First-principles data

| formula | symmetry | case | method | result |
|---|---|---|---|---|
| K2PbSTe | P21/m | +2.4% shear strain between [100] and [010] | DFT (PBEsol) | lowest zone-center optical phonon frequency (negative if imaginary) 35.29 cm⁻¹; one-third of the trace of the high-frequency dielectric tensor 5.661; direction-averaged n(0) 2.379 |
| TaAl2W3 | P4/mmm | - | DFT (PBEsol) | lowest zone-center optical phonon frequency (negative if imaginary) 100.6 cm⁻¹ |
| Pb3Ge2Se2Te3 | R3m | - | PET-OMAD-S (machine-learned potential) | lowest zone-center optical phonon frequency (negative if imaginary) -27.04 cm⁻¹ |
| YPd2Sn | Fm-3m | P = 5 GPa | HSE06 hybrid DFT | lowest zone-center optical phonon frequency (negative if imaginary) 70.04 cm⁻¹ |